The (11-20) surface of SnHgS2 (P-3m1) (3.6 Å film) was studied in DFT (PBEsol), where its ionization potential (IP) equals 4.7 eV. Within SOGGA, the (100) surface of SnGe (P21) (12.6 Å film, hydrogen-capped) is found to have an ionization potential (IP) of 4.7 eV. The (010) facet of orthorhombic Tl3Cd2I7 (Pbam) (film 14.7 angstroms in thickness) was studied in DFT (r2SCAN), where its ionization potential (IP) equals 6.0 eV. Within HISS, the (100) surface of Zn5S4Te (I-4) (17.4 Å film) is found to have an ionization potential (IP) of 6.6 eV. The (001) facet of monoclinic Ge2Si3 (C2/c) (9.3 Å layer with hydrogen surface passivation) was studied in DFT (r2SCAN), where its ionization potential (IP) equals 5.0 eV. Within hybrid DFT (HSE06), the (001) surface of MnSe2O5 (C2/c) (5.1 Å film) is found to have an ionization potential (IP) of 6.4 eV. The (010) facet of monoclinic Ga3Al2As4Sb (Cm) (film 6.1 angstroms in thickness) was studied in DFT (r2SCAN), where its ionization potential (IP) equals 5.3 eV. The (100) surface of CsNaPo (P4/nmm) (8.0 Å film) was studied in HSEsol, where its ionization potential (IP) equals 4.2 eV. Within DFT (r2SCAN), the (100) facet of tetragonal In3GaP4 (I-42m) (film 14.4 angstroms in thickness) is found to have an ionization potential (IP) of 5.5 eV. Within DFT (PBEsol), a slab model of the (100) surface of Rb2MgHF3 (t_film ≈ 10 Å, surface ∥ parent {100}_tet) is found to have an ionization potential (IP) of 4.6 eV. The (100) facet of PbFCl-type TbOCl (film 5.8 angstroms in thickness) was studied in DFT (PBEsol), where its ionization potential (IP) equals 3.9 eV. Within hybrid DFT (HSE06), the (11-20) facet of rhombohedral SrIn2P2 (R-3m) (film 8.2 angstroms in thickness) is found to have an ionization potential (IP) of 3.8 eV. Within DFT (PBEsol), the (11-20) facet of trigonal KNaPH (P3m1) (film 7.4 angstroms in thickness) is found to have an ionization potential (IP) of 2.8 eV. The (11-20) facet of rhombohedral Ga3Al2PSb4 (R3m) (film 8.5 angstroms in thickness) was studied in r2SCAN+SOC, where its ionization potential (IP) equals 5.0 eV. Within DFT (PBEsol), the (11-20) facet of rhombohedral InSnBr3 (R3c) (film 4.0 angstroms in thickness) is found to have an ionization potential (IP) of 5.8 eV. Within DFT (PBEsol), the (10-10) surface of Cs2Sb2Al2O7 (P-3m1) (9.9 Å film) is found to have an ionization potential (IP) of 3.8 eV.